{"formula": "otavite (CdCO3)", "case": "(0001) in-plane biaxial strain of +1.5%", "xc": "rVV10", "theoretical Eg [eV]": 2.4}